First-principles data

With r2SCAN, we obtain for a 2D form of WS2 a valence band maximum below the vacuum level of 5.89 eV.

Calculations on a sheet of InBiPBr (+4% biaxial strain in its plane) with HSE06 (remark: doubtful) yield a valence band maximum below the vacuum level of 5.04 eV.

With PBE, we obtain for a sheet of TiSnF8 a valence band maximum below the vacuum level of 10.71 eV.

Calculations on a 2D form of MoSeTe (+1% biaxial strain in its plane) with HSE06@PBE (remark: doubtful) yield a valence band maximum below the vacuum level of 5.59 eV.

With HSE06, we obtain for a 2D form of GeSe (+1% biaxial strain in its plane) (remark: doubtful) a valence band maximum below the vacuum level of 6.02 eV.

With r2SCAN, we obtain for a 2D form of Sn2AsPCl2 (remark: doubtful) a valence band maximum below the vacuum level of 6.07 eV.

With PBE, we obtain for a 2D form of ordered PbTe0.75Se0.25 (remark: doubtful) a valence band maximum below the vacuum level of 4.59 eV.

With revTPSS, we obtain for a 2D form of ordered W0.5Mo0.5O3 (+1% uniaxial strain along a shortest lattice vector) (remark: doubtful) a valence band maximum below the vacuum level of 8.10 eV.